Simulation summary

At the LDA level, Au1 Ge4 Rb3 (space group Pmmn) (on the lattice of Cs3AuGe4) shows a theoretical minimum direct band gap of 0.876 eV. According to HSE06, As1 B2 P1 (space group R3m) (+2.4% biaxial strain in the (10-10) plane, other dimensions held) has a theoretical minimum direct band gap of 3.446 eV and a directionally averaged hole effective mass (harmonic mean) of 0.254 m0.